Computed values

Task: estimate the r2SCAN meta-GGA result for Cu diffusion along the Σ11 (113)[1-10] symmetric tilt grain boundary in fcc Rh (remark: this method missed its lab check).
Answer: ΔE_sub of Cu relative to the most stable Cu state there 0.00 eV, relative energy of the substitutional Cu–vacancy pair on Rh sites, referenced to the most stable Cu state there 1.53 eV and Cu interstitial(cy) energy relative to the Cu ground-state configuration there 2.64 eV